Computed values

| crystal | symmetry | case | theory | remark | result |
|---|---|---|---|---|---|
| cubic Rb2CaMgF6 | Fm-3m | - | MS2 | - | conduction-band effective mass 0.49 m₀ |
| orthorhombic Mg3MoP4 | Pmn2_1 | - | optB86b-vdW | doubtful | directionally averaged hole effective mass (harmonic mean) 0.758 m₀ |
| La2Al2SeS3 | Pm | - | hybrid DFT (HSE06) | - | computed band-gap energy 1.70 eV |
| D022 VPt3 | - | uniaxially strained by -0.75% along [110] | DFT (PBEsol) | without LO-TO splitting | ω_max(Γ) 189 cm^-1 |
| W | Pm-3n | -1.2% biaxial strain in the (110) plane | GFN1-xTB (tight binding) | - | strain energy Es 6.219 meV atom⁻¹; direction-averaged in-plane stress σip (positive for tension) -4.759 GPa |
| NiAu2In4 | R-3m | - | DFT (PBEsol) | - | mean density of states in a window of roughly ±0.2 eV centred on EF 0.412 states/eV per atom |
| tetragonal B2NP | P-4m2 | - | PET-OMAD-S (machine-learned potential) | - | VRH shear modulus G 196.7 GPa; Young's modulus (Voigt–Reuss–Hill average) 461.2 GPa; elastic modulus C11 478.7 GPa; elastic modulus C12 66.07 GPa; elastic modulus C13 136.7 GPa; elastic modulus C33 479.3 GPa |
| trigonal HgMg3Se3Te | P3m1 | (11-20) plane strained biaxially by -2.4% | r2SCAN+D3(BJ)-ATM | - | strain energy Es 6.019 meV atom⁻¹; direction-averaged in-plane stress σip (positive for tension) -1.353 GPa |